When the reaction C4H11O3Si* + H* → Si(nBu)(OH)3 at a full inhibitor layer of butyltrihydroxysilane (bound by Si(nBu)(OH)3 + OH* → SiC4H11O3* + H2O; 3.6 per nm²) on a-Al2O3 with a surface OH coverage of 7.2 per nm² (supercell area of 1.11 nm²) is calculated with r2SCAN+rVV10 (remark: one patch of a glass that a learned potential made; the slab has a lower form), the transition-state Bader charge of the reacting Al atom is 2.59 e and the transition-state Bader charge of the reacting H atom is 0.62 e.